Relaxed structures from a DFT study of these cases:
- a regular As-As bond with added F near the interface of Al2O3 on As-terminated GaAs(001)
- a regular As-As bond near the interface of Al2O3 on As-terminated GaAs(001)

They can include metastable forms and reference structures, such as a clean host or a free molecule. Learned potentials proposed many of the starting structures, and made any amorphous part.

A periodic cell (Al56As56FGa48H4O78, charge -1), relaxed in r2SCAN:
243
Lattice="11.3358 0 0 0 11.3358 0 -0.0883 -0.3394 31.3893" pbc="T T T"
As 9.625 3.47 0.041
As 3.635 3.527 0.256
As 1.119 6.528 0.259
As 7.544 7.316 0.295
As 0.868 0.403 0.371
H 0.053 5.472 0.497
As 10.326 10.019 0.547
As 4.852 10.152 0.732
As 6.563 0.586 0.907
Ga 8.577 5.287 1.401
Ga 11.159 2.524 1.629
Ga 2.701 5.271 1.692
Ga 5.38 2.675 1.75
Ga 0.039 8.064 1.814
Ga 5.897 8.176 1.873
Ga 2.749 11.019 1.886
Ga 8.573 10.939 2.077
As 7.069 3.978 2.989
As 4.234 6.741 3.042
As 9.84 6.679 3.122
As 1.314 3.852 3.153
As 1.439 9.484 3.249
As 4.119 1.166 3.274
As 9.937 1.159 3.287
As 7.144 9.533 3.444
Ga 5.635 5.317 4.5
Ga 8.406 2.574 4.566
Ga 11.267 5.293 4.573
Ga 2.87 8.075 4.627
Ga 11.318 10.955 4.644
Ga 2.722 2.554 4.688
Ga 8.562 8.058 4.73
Ga 5.604 11.038 4.656
As 7.042 1.129 5.991
As 4.235 3.942 6.011
As 9.848 3.919 6.037
As 1.392 6.686 6.007
As 7.028 6.675 6.021
As 4.217 9.562 6.047
As 1.369 1.053 6.055
As 9.91 9.571 6.085
Ga 0.002 8.134 7.441
Ga 5.637 8.114 7.445
Ga 5.643 2.489 7.488
Ga 11.289 2.479 7.452
Ga 2.81 5.313 7.46
Ga 8.448 5.32 7.483
Ga 2.772 10.971 7.48
Ga 8.411 11.047 7.519
F 7.041 1.015 8.938
As 4.149 1.092 8.857
As 9.946 1.058 8.891
As 1.371 3.901 8.868
As 7.03 3.949 8.896
As 4.2 6.748 8.884
As 9.909 6.729 8.86
As 1.395 9.519 8.89
As 7.068 9.473 8.859
Ga 8.383 2.397 10.245
Ga 5.787 11.133 10.163
Ga 2.768 2.481 10.302
Ga 11.277 5.295 10.298
Ga 5.637 5.362 10.302
Ga 8.485 8.107 10.296
Ga 2.828 8.168 10.346
Ga -0.017 10.939 10.294
As 4.286 9.657 11.638
As 1.381 1.023 11.705
As 4.224 3.926 11.7
As 9.802 3.909 11.685
As 1.379 6.701 11.711
As 9.855 9.553 11.732
As 7.085 1.064 11.846
As 7.073 6.728 11.757
Ga 11.224 2.452 13.006
Ga 5.676 2.567 13.138
Ga 11.254 8.079 13.107
Ga 5.655 8.237 13.06
Ga 2.856 10.979 13.121
Ga 2.792 5.3 13.155
Ga 8.454 5.303 13.233
Ga 8.491 10.964 13.248
As 1.345 3.758 14.438
As 4.244 1.179 14.503
As 4.28 6.808 14.497
As 1.379 9.49 14.457
As 9.955 1.086 14.563
As 7.022 9.522 14.632
As 7.031 3.891 14.708
As 9.899 6.717 14.667
Ga 11.22 5.029 15.908
Ga 2.817 8.168 15.915
Ga 0.116 10.97 15.907
Ga 5.652 11.122 15.914
Ga 2.783 2.486 15.998
Ga 5.476 5.31 16.025
Ga 8.531 2.425 16.095
Ga 8.529 8.209 16.12
As 1.909 6.055 17.024
As 9.582 10.126 17.145
As 3.693 10.186 17.165
As 1.844 0.602 17.418
As 3.692 4.336 17.444
As 10.119 3.59 17.518
As 7.039 6.686 17.514
As 7.041 1.003 17.563
H 5.945 2.087 17.753
H 1.42 6.271 18.446
Al 8.694 5.216 18.591
Al 10.046 9.838 19.409
Al 4.245 10.262 19.504
O 9.737 6.12 19.693
Al 6.404 7.397 19.727
O 10.912 8.33 19.97
O 5.079 8.739 20.033
O 5.304 0.292 20.098
O 8.42 10.137 20.126
O 8.182 4.351 20.164
O 2.246 7.504 20.239
O 2.582 10.315 20.19
Al 7.276 0.136 20.255
O 2.727 1.999 20.267
Al 1.48 0.578 20.39
O 5.478 3.251 20.424
Al 1.2 9.081 20.398
O 0.065 10.657 20.416
O 5.135 6.262 20.459
O 8.26 1.611 20.563
Al 4.442 1.798 20.572
O 0.26 1.969 20.604
O 0.356 4.637 20.624
Al 3.951 7.557 20.711
Al 7.244 3.073 20.814
O 2.843 4.691 20.809
Al 1.548 5.92 20.771
O 7.753 7.751 20.8
Al 1.534 3.274 20.937
Al 9.888 4.764 20.921
Al 9.599 7.426 20.923
Al 4.594 4.702 21.13
Al 9.986 1.668 21.281
Al 7.88 9.254 21.853
O 9.7 3.276 22.07
O 7.206 10.933 22.109
O 9.745 6.06 22.175
O 9.613 8.912 22.156
O 1.072 9.062 22.175
O 1.769 0.625 22.278
O 4.398 1.703 22.345
O 3.772 7.719 22.447
Al 10.942 10.135 22.382
O 10.146 0.414 22.498
O 1.329 6.373 22.5
O 7.01 2.912 22.593
O 4.85 4.536 22.849
O 1.482 3.448 22.886
Al 3.399 0.394 23.014
Al 2.077 7.914 23.018
O 4.143 10.248 22.96
O 6.688 8.536 23.166
Al 4.946 8.815 23.267
Al 5.448 2.609 23.444
Al 8.571 3.068 23.417
Al 1.343 1.802 23.568
Al 7.514 0.232 23.741
Al 1.312 5.065 23.695
Al 9.541 5.941 23.898
O 8.637 1.556 24.233
O 11.212 10.343 24.189
O 6.016 0.944 24.364
O 8.495 4.517 24.367
Al 10.049 0.418 24.533
O 2.742 1.134 24.494
O 8.754 7.397 24.455
O -0.034 1.809 24.611
Al 4.604 5.064 24.583
O 11.104 5.378 24.647
O 2.761 5.612 24.583
O 8.658 10.422 24.555
O 2.062 8.484 24.674
Al 6.745 7.671 24.814
O 4.946 3.325 24.945
O 4.932 8.242 24.937
O 6.29 5.938 25.016
Al 9.119 8.896 25.333
Al 0.783 9.525 25.398
Al 7.504 4.899 25.837
Al 3.491 9.008 25.805
Al 5.618 0.371 25.999
O 4.257 10.599 25.952
Al 2.861 0.553 26.184
O 7.572 8.53 26.256
O 10.73 8.753 26.285
Al -0.018 1.991 26.395
Al 2.735 6.037 26.375
O 1.916 10.354 26.393
O 10.304 0.517 26.5
O 4.156 5.049 26.48
Al 10.826 5.128 26.484
O 8.994 5.633 26.604
Al 4.731 3.392 26.722
O 4.464 1.522 26.834
O 1.711 1.881 26.814
O 6.996 0.067 26.931
O 10.612 3.474 26.954
O 6.559 3.835 26.954
O 1.142 5.616 26.96
O 3.171 7.687 26.962
Al 7.708 8.407 27.983
Al 11.115 8.687 28.106
Al 10.33 0.316 28.273
O 3.758 3.161 28.414
Al 8.836 5.669 28.386
O 7.414 6.74 28.473
Al 6.945 0.139 28.649
Al 1.73 2.368 28.562
O 9.403 8.601 28.611
Al 4.446 1.404 28.747
O 11.205 1.777 28.711
Al 6.817 3.577 28.731
O 10.553 5.523 28.658
O 1.044 7.626 28.675
O 0.197 10.344 28.654
Al 2.966 7.714 28.756
O 8.486 4.031 28.867
Al 1.05 5.746 28.909
O 5.141 -0.234 28.987
O 6.239 1.937 28.985
O 8.805 0.009 29.112
O 2.663 0.892 29.056
Al 10.541 3.541 29.076
O 1.064 3.901 29.139
O 2.916 5.902 29.065
O 7.104 9.537 29.216
O 4.843 7.795 29.28
O 5.665 4.864 29.384
O 2.945 9.435 29.365
Al 3.908 4.494 29.631
Al 1.751 10.749 29.557
Al 6.107 6.575 29.735
Al 4.76 9.552 29.736
Al 8.794 9.721 29.964
H 6.856 0.405 30.837

A periodic cell (Al56As56FGa48H4O78, charge +1), relaxed in r2SCAN:
243
Lattice="11.3358 0 0 0 11.3358 0 -0.0883 -0.3394 31.3893" pbc="T T T"
As 9.585 3.486 0.027
As 3.614 3.55 0.268
As 1.094 6.557 0.257
As 7.523 7.331 0.308
As 0.855 0.422 0.37
H 0.025 5.505 0.504
As 10.308 10.046 0.551
As 4.84 10.184 0.722
As 6.547 0.622 0.904
Ga 8.557 5.305 1.378
Ga 11.12 2.535 1.59
Ga 5.357 2.701 1.744
Ga 2.677 5.301 1.672
Ga 0.019 8.094 1.804
Ga 5.878 8.215 1.858
Ga 2.74 11.04 1.872
Ga 8.558 10.979 2.058
As 7.055 3.997 2.992
As 4.207 6.783 3.023
As 1.256 3.878 3.107
As 9.819 6.703 3.114
As 1.421 9.513 3.246
As 4.104 1.188 3.274
As 9.918 1.188 3.292
As 7.123 9.585 3.429
Ga 5.62 5.366 4.445
Ga 11.246 5.316 4.548
Ga 2.622 2.55 4.605
Ga 8.386 2.599 4.56
Ga 2.849 8.102 4.606
Ga 11.316 10.993 4.627
Ga 8.54 8.102 4.676
Ga 5.595 11.075 4.658
As 4.097 4.008 5.873
As 7.036 1.166 6.04
As 9.841 3.928 6.035
As 1.364 6.716 5.987
As 6.991 6.755 5.987
As 4.202 9.594 6.027
As 1.353 1.075 6.076
As 9.911 9.582 6.058
Ga 5.432 2.553 7.257
Ga 2.769 5.348 7.433
Ga 8.497 5.434 7.378
Ga 0.005 8.157 7.431
Ga 5.632 8.201 7.433
Ga 11.273 2.5 7.468
Ga 2.809 11.006 7.475
Ga 8.459 11.016 7.452
As 6.677 4.266 8.527
As 4.202 6.778 8.845
As 9.99 0.966 8.896
As 4.249 1.117 8.857
As 1.391 3.895 8.861
As 9.907 6.762 8.862
As 1.438 9.518 8.869
As 7.07 9.578 8.865
F 7.562 2.792 9.298
Ga 2.808 2.482 10.293
Ga -0.023 5.31 10.265
Ga 2.818 8.151 10.335
Ga 8.495 8.162 10.293
Ga 0.043 10.873 10.315
Ga 5.687 11.024 10.277
Ga 5.568 5.435 10.372
Ga 8.801 2.124 10.648
As 1.413 1.021 11.685
As 4.242 3.91 11.71
As 9.884 3.961 11.75
As 1.397 6.685 11.714
As 7.106 6.746 11.741
As 4.256 9.613 11.685
As 9.891 9.531 11.753
As 7.09 0.961 11.864
Ga 11.296 2.434 13.052
Ga 5.716 2.559 13.138
Ga 11.281 8.055 13.129
Ga 5.692 8.22 13.092
Ga 2.816 5.295 13.175
Ga 2.853 10.996 13.154
Ga 8.443 5.321 13.277
Ga 8.517 10.89 13.303
As 4.277 1.175 14.492
As 1.388 3.755 14.459
As 4.3 6.803 14.497
As 1.397 9.478 14.46
As 9.972 1.069 14.557
As 7.049 3.88 14.708
As 9.921 6.709 14.682
As 7.039 9.487 14.672
Ga 11.241 5.016 15.921
Ga 2.845 8.169 15.927
Ga 0.134 10.953 15.917
Ga 5.676 11.122 15.922
Ga 2.823 2.479 16.01
Ga 5.496 5.311 16.037
Ga 8.555 2.41 16.1
Ga 8.555 8.187 16.168
As 1.929 6.06 17.01
As 9.592 10.129 17.148
As 3.718 10.187 17.163
As 1.869 0.599 17.397
As 3.713 4.34 17.447
As 7.049 1.02 17.546
As 10.144 3.572 17.513
As 7.055 6.667 17.519
H 5.956 2.113 17.701
H 1.449 6.305 18.423
Al 8.709 5.194 18.597
Al 10.041 9.837 19.425
Al 4.25 10.254 19.517
O 9.745 6.106 19.689
Al 6.4 7.386 19.737
O 10.906 8.324 19.958
O 5.074 8.724 20.025
O 5.318 0.285 20.094
O 8.408 10.128 20.119
O 8.192 4.329 20.152
O 2.24 7.487 20.231
O 2.578 10.306 20.176
Al 7.271 0.119 20.31
O 2.728 1.98 20.26
Al 1.481 0.565 20.421
O 5.479 3.242 20.416
Al 1.196 9.067 20.396
O 0.067 10.65 20.412
O 5.133 6.249 20.452
O 8.256 1.597 20.562
Al 4.444 1.789 20.576
O 0.261 1.957 20.605
O 0.359 4.626 20.617
Al 3.945 7.543 20.711
Al 7.245 3.064 20.815
O 2.846 4.679 20.802
Al 1.55 5.907 20.785
O 7.755 7.738 20.794
Al 1.537 3.262 20.937
Al 9.894 4.753 20.929
Al 9.603 7.415 20.919
Al 4.595 4.691 21.132
Al 9.987 1.658 21.286
Al 7.878 9.228 21.869
O 9.698 3.266 22.069
O 9.614 8.9 22.149
O 7.209 10.913 22.124
O 9.745 6.053 22.172
O 1.07 9.051 22.172
O 1.775 0.613 22.285
O 4.397 1.699 22.345
O 3.768 7.709 22.445
Al 10.941 10.121 22.392
O 10.146 0.401 22.497
O 1.325 6.365 22.504
O 7.009 2.906 22.591
O 4.85 4.527 22.849
O 1.485 3.44 22.882
O 4.154 10.242 22.934
Al 3.408 0.386 23.025
Al 2.074 7.906 23.024
O 6.684 8.516 23.163
Al 4.943 8.806 23.265
Al 5.446 2.609 23.443
Al 8.569 3.06 23.418
Al 1.346 1.797 23.568
Al 1.311 5.054 23.696
Al 7.511 0.223 23.756
Al 9.536 5.935 23.896
O 8.636 1.547 24.234
O 11.213 10.337 24.193
O 6.009 0.939 24.362
O 8.492 4.51 24.365
Al 10.048 0.41 24.532
O 2.741 1.129 24.498
O 8.751 7.391 24.453
O -0.037 1.808 24.604
Al 4.602 5.061 24.582
O 11.101 5.367 24.643
O 2.76 5.61 24.58
O 8.659 10.412 24.559
O 2.064 8.487 24.678
Al 6.742 7.662 24.816
O 4.945 3.322 24.946
O 4.93 8.239 24.937
O 6.284 5.932 25.016
Al 9.117 8.886 25.338
Al 0.783 9.522 25.405
Al 7.498 4.891 25.831
Al 3.493 8.999 25.807
O 4.246 10.596 25.947
Al 5.607 0.368 25.995
Al 2.85 0.548 26.187
O 7.569 8.52 26.261
O 10.727 8.748 26.289
Al -0.021 1.994 26.381
Al 2.731 6.037 26.368
O 1.904 10.354 26.411
O 10.302 0.523 26.501
O 4.147 5.044 26.485
Al 10.821 5.126 26.473
O 8.989 5.628 26.599
Al 4.725 3.39 26.72
O 4.455 1.519 26.835
O 1.703 1.879 26.819
O 6.988 0.062 26.922
O 10.614 3.473 26.964
O 6.552 3.835 26.956
O 1.136 5.617 26.956
O 3.169 7.683 26.967
Al 7.703 8.408 27.986
Al 11.11 8.688 28.104
Al 10.324 0.325 28.27
O 3.754 3.158 28.421
Al 8.831 5.666 28.376
O 7.416 6.742 28.49
Al 6.938 0.145 28.637
Al 1.718 2.369 28.564
O 9.399 8.608 28.617
Al 4.439 1.403 28.738
O 11.196 1.779 28.733
Al 6.813 3.576 28.727
O 10.546 5.524 28.66
O 1.038 7.627 28.677
O 0.183 10.346 28.666
Al 2.955 7.714 28.758
O 8.483 4.028 28.863
Al 1.042 5.745 28.888
O 5.136 -0.232 28.983
O 6.233 1.936 28.987
Al 10.534 3.545 29.048
O 8.796 0.024 29.111
O 2.656 0.899 29.069
O 1.057 3.905 29.145
O 2.904 5.905 29.079
O 7.099 9.541 29.223
O 4.838 7.797 29.288
O 5.661 4.863 29.396
O 2.938 9.436 29.372
Al 1.744 10.752 29.541
Al 3.902 4.498 29.623
Al 6.099 6.575 29.733
Al 4.755 9.555 29.723
Al 8.793 9.737 29.948
H 6.824 0.465 30.839

A periodic cell (Al56As56FGa48H4O78, charge +1), relaxed in r2SCAN:
243
Lattice="11.3358 0 0 0 11.3358 0 -0.0883 -0.3394 31.3893" pbc="T T T"
As 9.585 3.449 0.018
As 3.625 3.519 0.267
As 1.109 6.526 0.269
As 7.534 7.288 0.301
As 0.857 0.384 0.372
H 0.047 5.466 0.509
As 10.309 10.009 0.555
As 4.845 10.125 0.725
As 6.549 0.563 0.922
Ga 8.571 5.265 1.375
Ga 11.113 2.491 1.58
Ga 5.362 2.654 1.743
Ga 2.693 5.263 1.682
Ga 0.021 8.054 1.813
Ga 5.884 8.147 1.855
Ga 2.743 10.987 1.864
Ga 8.56 10.921 2.082
As 7.062 3.957 2.986
As 1.246 3.841 3.091
As 4.23 6.723 3.052
As 9.823 6.662 3.124
As 4.101 1.135 3.265
As 9.918 1.152 3.294
As 1.429 9.469 3.25
As 7.131 9.494 3.437
Ga 5.643 5.291 4.482
Ga 2.591 2.494 4.574
Ga 8.401 2.588 4.56
Ga 11.267 5.291 4.553
Ga 2.864 8.059 4.611
Ga 5.594 10.989 4.622
Ga 11.313 10.951 4.622
Ga 8.526 8.007 4.723
As 4.074 3.922 5.853
As 7.066 1.075 5.983
As 9.859 3.918 6.04
As 1.404 6.676 6.008
As 4.216 9.54 6.039
As 9.92 9.53 6.048
As 1.349 1.027 6.074
As 7.018 6.635 6.077
Ga 5.277 2.235 7.084
Ga 11.275 2.476 7.448
Ga 0.064 8.169 7.425
Ga 8.475 10.963 7.438
Ga 2.814 5.293 7.459
Ga 8.617 5.428 7.486
Ga 5.649 8.139 7.453
Ga 2.79 10.944 7.472
F 6.079 3.737 8.033
As 4.2 1.044 8.874
As 9.899 1.03 8.866
As 1.373 3.89 8.861
As 4.256 6.717 8.881
As 9.992 6.835 8.89
As 1.423 9.537 8.893
As 7.068 9.561 8.863
As 7.422 4.231 9.275
Ga 2.816 2.517 10.284
Ga -0.006 5.336 10.29
Ga 2.838 8.136 10.316
Ga 8.519 8.199 10.307
Ga -0.004 10.951 10.293
Ga 5.68 11.002 10.281
Ga 8.538 2.355 10.387
Ga 5.673 5.501 10.479
As 1.402 1.065 11.667
As 4.252 3.954 11.702
As 9.832 3.993 11.709
As 1.405 6.718 11.726
As 4.232 9.627 11.687
As 7.066 1.044 11.781
As 7.128 6.87 11.836
As 9.896 9.59 11.751
Ga 11.26 2.47 13.015
Ga 5.695 2.588 13.122
Ga 11.279 8.1 13.124
Ga 5.674 8.31 13.145
Ga 2.832 11.032 13.14
Ga 2.82 5.328 13.174
Ga 8.503 10.982 13.244
Ga 8.456 5.371 13.288
As 1.363 3.794 14.431
As 9.958 1.116 14.541
As 4.261 1.208 14.481
As 4.3 6.837 14.507
As 1.393 9.513 14.46
As 7.042 3.913 14.69
As 9.928 6.757 14.69
As 7.043 9.588 14.67
Ga 5.664 -0.151 15.932
Ga 11.242 5.056 15.917
Ga 2.841 8.203 15.93
Ga 0.122 10.994 15.905
Ga 2.799 2.513 15.988
Ga 5.497 5.338 16.035
Ga 8.543 2.454 16.087
Ga 8.547 8.246 16.154
As 1.928 6.087 17.009
As 3.713 10.224 17.159
As 9.585 10.18 17.15
As 1.858 0.634 17.39
As 3.705 4.361 17.433
As 10.146 3.598 17.499
As 7.063 6.697 17.509
As 7.041 1.076 17.551
H 5.954 2.173 17.712
H 1.44 6.318 18.422
Al 8.711 5.21 18.591
Al 10.04 9.851 19.421
Al 4.249 10.263 19.513
O 9.749 6.114 19.688
Al 6.4 7.396 19.731
O 10.903 8.335 19.949
O 5.071 8.731 20.017
O 5.322 0.29 20.095
O 8.195 4.335 20.145
O 8.405 10.135 20.116
O 2.24 7.492 20.229
O 2.576 10.313 20.171
Al 7.271 0.126 20.316
O 2.732 1.984 20.261
Al 1.482 0.57 20.422
O 5.482 3.249 20.419
O 5.134 6.256 20.448
Al 1.194 9.073 20.392
O 0.066 10.657 20.415
O 8.259 1.602 20.567
Al 4.447 1.796 20.577
O 0.263 1.962 20.606
O 0.362 4.629 20.616
Al 3.945 7.55 20.707
Al 7.249 3.071 20.813
O 2.85 4.683 20.802
Al 1.553 5.91 20.783
O 7.755 7.743 20.792
Al 1.54 3.266 20.937
Al 9.896 4.758 20.924
Al 9.603 7.423 20.915
Al 4.599 4.698 21.135
Al 9.99 1.662 21.289
Al 7.878 9.23 21.87
O 9.7 3.271 22.068
O 9.615 8.905 22.146
O 7.212 10.915 22.127
O 9.745 6.058 22.168
O 1.07 9.052 22.168
O 1.778 0.614 22.285
O 4.401 1.699 22.346
O 3.769 7.712 22.441
Al 10.943 10.125 22.39
O 10.149 0.405 22.5
O 1.33 6.366 22.503
O 7.013 2.908 22.591
O 1.489 3.438 22.881
O 4.854 4.534 22.851
O 4.16 10.242 22.931
Al 3.412 0.385 23.022
Al 2.075 7.909 23.02
O 6.686 8.516 23.164
Al 4.944 8.804 23.266
Al 5.451 2.606 23.445
Al 8.573 3.061 23.419
Al 1.35 1.796 23.571
Al 1.316 5.053 23.692
Al 7.517 0.223 23.759
Al 9.538 5.934 23.891
O 8.64 1.548 24.236
O 11.217 10.335 24.192
O 6.014 0.938 24.365
O 8.497 4.51 24.367
Al 10.053 0.41 24.534
O 2.746 1.123 24.498
O 8.754 7.389 24.454
O -0.03 1.806 24.61
Al 4.604 5.057 24.586
O 11.104 5.362 24.636
O 2.762 5.604 24.583
O 8.663 10.411 24.56
O 2.066 8.484 24.674
Al 6.743 7.658 24.817
O 4.942 3.317 24.944
O 4.93 8.232 24.936
O 6.288 5.927 25.024
Al 9.119 8.884 25.339
Al 0.785 9.519 25.404
Al 7.504 4.888 25.837
Al 3.493 8.992 25.808
O 4.251 10.588 25.945
Al 5.613 0.359 25.995
Al 2.856 0.54 26.185
O 7.571 8.515 26.261
O 10.73 8.742 26.288
Al -0.014 1.983 26.391
Al 2.73 6.026 26.372
O 1.91 10.345 26.411
O 10.306 0.513 26.5
O 4.147 5.034 26.489
Al 10.824 5.113 26.459
O 9.002 5.621 26.606
Al 4.727 3.38 26.719
O 4.462 1.509 26.837
O 1.712 1.87 26.818
O 6.992 0.049 26.926
O 10.619 3.466 26.966
O 6.556 3.823 26.954
O 1.132 5.608 26.958
O 3.167 7.673 26.966
Al 7.706 8.391 27.985
Al 11.114 8.673 28.104
Al 10.329 0.31 28.269
O 3.751 3.142 28.423
Al 8.84 5.652 28.385
O 7.419 6.724 28.484
Al 6.943 0.132 28.64
Al 1.733 2.358 28.564
O 9.402 8.59 28.617
Al 4.445 1.387 28.741
O 11.205 1.765 28.723
Al 6.817 3.56 28.726
O 10.549 5.506 28.69
O 1.04 7.613 28.683
O 0.187 10.331 28.664
Al 2.959 7.698 28.759
O 8.485 4.014 28.862
Al 1.043 5.731 28.893
O 5.143 -0.248 28.991
O 6.238 1.92 28.99
Al 10.543 3.533 29.049
O 8.802 0.006 29.112
O 2.661 0.881 29.069
O 1.066 3.89 29.146
O 2.907 5.89 29.078
O 7.103 9.522 29.227
O 4.844 7.776 29.283
O 5.661 4.844 29.391
O 2.947 9.42 29.37
Al 1.75 10.733 29.538
Al 3.902 4.481 29.625
Al 6.104 6.553 29.727
Al 4.767 9.533 29.722
Al 8.799 9.72 29.948
H 6.847 0.395 30.859

A periodic cell (Al56As56FGa48H4O78, net moment 1 μB), relaxed in r2SCAN:
243
Lattice="11.3358 0 0 0 11.3358 0 -0.0883 -0.3394 31.3893" pbc="T T T"
As 9.622 3.47 0.042
As 3.639 3.524 0.249
As 1.121 6.531 0.256
As 7.545 7.313 0.29
As 0.865 0.413 0.366
H 0.055 5.478 0.507
As 10.32 10.037 0.547
As 4.853 10.154 0.735
As 6.564 0.592 0.921
Ga 8.569 5.284 1.396
Ga 11.157 2.526 1.628
Ga 2.716 5.276 1.674
Ga 5.378 2.686 1.752
Ga 0.036 8.087 1.79
Ga 5.903 8.175 1.862
Ga 2.744 11.027 1.871
Ga 8.576 10.945 2.088
As 7.074 3.974 3
As 4.239 6.743 3.037
As 1.33 3.867 3.133
As 9.843 6.703 3.093
As 1.442 9.488 3.241
As 4.103 1.171 3.265
As 9.934 1.169 3.301
As 7.138 9.53 3.442
Ga 5.649 5.331 4.499
Ga 11.293 5.336 4.528
Ga 8.414 2.587 4.619
Ga 2.874 8.078 4.615
Ga 0.004 10.973 4.639
Ga 5.58 11.034 4.642
Ga 2.701 2.551 4.686
Ga 8.553 8.046 4.721
As 7.01 1.092 5.993
As 4.222 3.951 5.998
As 9.904 3.992 5.977
As 1.405 6.697 5.991
As 7.031 6.682 6.046
As 4.209 9.56 6.032
As 1.364 1.065 6.086
As 9.933 9.551 6.062
Ga 5.65 2.532 7.445
Ga 8.48 11.036 7.442
F 8.51 2.486 7.469
Ga 11.206 2.484 7.459
Ga 2.803 5.318 7.468
Ga 8.45 5.267 7.487
Ga 0.016 8.123 7.453
Ga 5.643 8.157 7.456
Ga 2.802 10.979 7.487
As 9.929 1.003 8.943
As 4.233 1.092 8.857
As 1.37 3.88 8.855
As 6.993 3.94 8.937
As 9.889 6.735 8.853
As 4.21 6.758 8.876
As 1.406 9.529 8.887
As 7.07 9.575 8.856
Ga 2.8 2.483 10.3
Ga 8.457 2.473 10.269
Ga 11.289 5.305 10.285
Ga 5.614 5.364 10.327
Ga 2.809 8.146 10.33
Ga 8.479 8.146 10.293
Ga -0.018 10.914 10.328
Ga 5.663 11.017 10.286
As 1.405 1.018 11.691
As 7.083 1.065 11.743
As 4.206 3.938 11.714
As 9.83 3.929 11.703
As 1.379 6.694 11.715
As 7.072 6.743 11.741
As 4.239 9.603 11.69
As 9.869 9.53 11.752
Ga 11.248 2.438 13.012
Ga 5.68 2.559 13.105
Ga 11.254 8.061 13.133
Ga 5.678 8.218 13.096
Ga 2.783 5.301 13.181
Ga 8.443 5.319 13.238
Ga 2.844 11.002 13.156
Ga 8.482 10.968 13.212
As 1.341 3.758 14.446
As 9.94 1.083 14.539
As 4.261 1.187 14.496
As 4.278 6.807 14.505
As 1.383 9.481 14.458
As 7.026 9.545 14.628
As 7.027 3.885 14.684
As 9.899 6.705 14.678
Ga 11.215 5.019 15.928
Ga 2.823 8.172 15.933
Ga 0.116 10.975 15.896
Ga 5.654 11.133 15.922
Ga 2.79 2.491 15.997
Ga 5.478 5.305 16.028
Ga 8.529 2.427 16.084
Ga 8.522 8.208 16.123
As 1.911 6.055 17.023
As 9.615 10.096 17.144
As 3.695 10.197 17.165
As 1.845 0.608 17.401
As 3.692 4.338 17.447
As 10.114 3.574 17.52
As 7.041 6.682 17.509
As 7.051 1.007 17.552
H 5.966 2.097 17.741
H 1.426 6.284 18.441
Al 8.695 5.209 18.596
Al 10.042 9.84 19.424
Al 4.245 10.262 19.512
O 9.74 6.113 19.69
Al 6.399 7.394 19.729
O 10.907 8.328 19.965
O 5.073 8.733 20.024
O 5.312 0.291 20.095
O 8.413 10.135 20.119
O 8.18 4.346 20.161
O 2.241 7.496 20.235
O 2.577 10.314 20.183
Al 7.272 0.129 20.287
O 2.727 1.989 20.264
Al 1.479 0.572 20.413
O 5.477 3.248 20.421
Al 1.196 9.075 20.398
O 0.065 10.655 20.413
O 5.132 6.257 20.453
O 8.256 1.606 20.562
Al 4.442 1.795 20.577
O 0.259 1.964 20.607
O 0.356 4.632 20.621
Al 3.946 7.552 20.71
Al 7.243 3.071 20.818
O 2.844 4.685 20.807
Al 1.549 5.914 20.781
O 7.752 7.747 20.793
Al 1.535 3.269 20.941
Al 9.889 4.759 20.926
Al 9.599 7.421 20.921
Al 4.594 4.699 21.134
Al 9.985 1.664 21.286
Al 7.877 9.239 21.864
O 9.696 3.272 22.069
O 7.209 10.923 22.116
O 9.744 6.058 22.174
O 9.612 8.907 22.151
O 1.069 9.057 22.174
O 1.772 0.62 22.284
O 4.397 1.701 22.347
O 3.769 7.716 22.445
Al 10.94 10.128 22.391
O 10.145 0.407 22.497
O 1.327 6.369 22.504
O 7.01 2.908 22.595
O 1.484 3.444 22.886
O 4.852 4.536 22.85
O 4.153 10.246 22.938
Al 3.404 0.389 23.021
Al 2.075 7.911 23.022
O 6.685 8.525 23.163
Al 4.944 8.811 23.267
Al 5.448 2.605 23.447
Al 8.571 3.065 23.42
Al 1.346 1.8 23.574
Al 7.515 0.227 23.749
Al 1.313 5.06 23.7
Al 9.54 5.938 23.899
O 8.638 1.551 24.234
O 11.213 10.34 24.193
O 6.014 0.941 24.364
O 8.495 4.514 24.366
Al 10.049 0.414 24.539
O 2.744 1.13 24.498
O 8.753 7.395 24.453
O -0.034 1.808 24.612
Al 4.604 5.062 24.585
O 11.104 5.373 24.646
O 2.762 5.611 24.584
O 8.66 10.416 24.557
O 2.064 8.488 24.676
Al 6.744 7.667 24.816
O 4.944 3.322 24.945
O 4.931 8.24 24.936
O 6.289 5.935 25.017
Al 9.119 8.891 25.338
Al 0.784 9.524 25.404
Al 7.504 4.896 25.837
Al 3.492 9.003 25.808
O 4.254 10.597 25.947
Al 5.615 0.368 25.999
Al 2.859 0.55 26.188
O 7.571 8.525 26.258
O 10.73 8.749 26.288
Al -0.019 1.991 26.395
Al 2.736 6.034 26.377
O 1.914 10.353 26.403
O 10.303 0.516 26.5
O 4.156 5.046 26.482
Al 10.826 5.127 26.482
O 8.994 5.631 26.603
Al 4.731 3.389 26.722
O 4.463 1.518 26.836
O 1.711 1.881 26.814
O 6.995 0.06 26.929
O 10.612 3.473 26.959
O 6.56 3.831 26.953
O 1.141 5.615 26.96
O 3.171 7.684 26.965
Al 7.706 8.405 27.984
Al 11.114 8.683 28.108
Al 10.328 0.316 28.272
O 3.756 3.157 28.413
Al 8.836 5.666 28.384
O 7.415 6.737 28.475
Al 6.944 0.14 28.646
Al 1.731 2.369 28.561
O 9.402 8.601 28.614
Al 4.446 1.402 28.747
O 11.204 1.775 28.713
Al 6.819 3.573 28.729
O 10.552 5.523 28.66
O 1.044 7.625 28.678
O 0.192 10.341 28.658
Al 2.964 7.712 28.758
O 8.488 4.028 28.869
Al 1.049 5.744 28.903
O 5.142 -0.235 28.991
O 6.24 1.934 28.986
O 8.802 0.012 29.112
O 2.662 0.892 29.058
Al 10.541 3.54 29.065
O 1.063 3.9 29.14
O 2.915 5.901 29.067
O 7.102 9.535 29.22
O 4.843 7.793 29.284
O 5.666 4.861 29.383
O 2.946 9.434 29.37
Al 1.75 10.747 29.548
Al 3.909 4.494 29.624
Al 6.106 6.571 29.73
Al 4.762 9.55 29.735
Al 8.794 9.724 29.958
H 6.856 0.416 30.853
